Compound & Symmetry & System & Method & Remark & M$_{tot}$ per cell [μB] \\
\hline
ordered MoS$_{1.5}$Te$_{0.5}$ & P3m1, No. 156 & neutral molybdenum-on-tellurium antisite, 24-atom supercell & rev-vdW-DF2 & doubtful & 1.995 \\